Simulation summary

crystal; system; method; remark; result
gaseous IrH2⁻; singlet, anion of: iridium dihydride; B2GP-PLYP-D3(BJ)//ωB97X-D3(BJ); a ground state's spin is unsure; electronic energy of the triplet relative to the singlet 0.38 eV
InGaZnO4 quenched into the amorphous state at 3 K ps⁻¹; "O atom (bonded to 1 Ga and 3 Zn; 2.63 Å from the defect) at interstitial H (charge -1; as H on metal; nearest metals Ga at 1.6 Å, Zn at 2.0 Å, Ga at 2.7 Å, Ga at 2.8 Å and Zn at 3.0 Å)"; r²SCAN; "not checked against measurements; a learned potential made the glass; usually not the lowest form at this charge; without the cell's charged background, about 0.2 eV higher per unit of positive charge; with the core hole its sign may differ"; "initial-state O 1s binding-energy shift (relative to its element's mean in the defect-free film) 0.35 eV; initial-state O 1s binding-energy shift (relative to the same atom without the defect) -0.36 eV"